First-principles data

DFT (r2SCAN) gives the (0001) surface of 2H-AgNiO2 (P63/mmc) (ending in Ag over O and, on the other side, ending in O over Ni) a mean surface energy of 1.33 J/m² and a mean tensile surface stress averaged over directions of 3.4 N/m. r²SCAN+rVV10 with HSE06 band edges predicts that oxygen on the tellurium site (OTe) in tetragonal LiRb5O2Te (P4/mmm) has an emission width at 300 K (electron capture at charge +1) of 0.38 eV. r²SCAN+rVV10 with HSE06 band edges predicts that S on N's site in h-BN (P63/mmc) (remark: The perfect crystal gains by a distortion that a defect or a carrier set off in another calculation, so it is probably unstable at 0 K, and these numbers are for the undistorted form) has an emission width at 300 K (hole capture at charge 0) of 0.54 eV. r²SCAN+rVV10 predicts that the (21-30) wurtzite magnesium telluride surface (terminated by MgTe over MgTe, from the bulk band edges) has an electron affinity of 3.0 eV. DFT (r2SCAN) predicts that the (10-12) trigonal PtZnAsO6 surface (P-31c) (terminated by 2 O over O) has an outer atoms move out from slab middle (O) of 0.04 Å. PBE0 predicts that a lutetium-on-hafnium substitution complexed with a tantalum-on-hafnium substitution (LuHf–TaHf) in monoclinic hafnium oxide has a binding energy (positive if they attract) (Lu_Hf(0) + Ta_Hf(+1) → Lu_Hf–Ta_Hf(+1)) of 0.10 eV, a binding energy (positive if they attract) (Lu_Hf(-1) + Ta_Hf(+1) → Lu_Hf–Ta_Hf(0)) of 0.30 eV, a binding energy (positive if they attract) (Lu_Hf(-1) + Ta_Hf(0) → Lu_Hf–Ta_Hf(-1)) of 0.07 eV and a binding energy (positive if they attract) (Lu_Hf(-1) + Ta_Hf(-1) → Lu_Hf–Ta_Hf(-2)) of -0.15 eV. DFT (r2SCAN) predicts that the (010) surface of CaCu2Sn2 (C2/m) (ending in CaCu2Sn2 over CaCu2Sn2) has a surface energy of 1.0 J/m². r²SCAN+U predicts that a neutral O vacancy in Sr2Co2O5 (Ima2) (site 8c at 0.0 0.75 0.25, O-rich) has a unrelaxed formation energy of 2.63 eV and a change of net moment of -1.7 μB.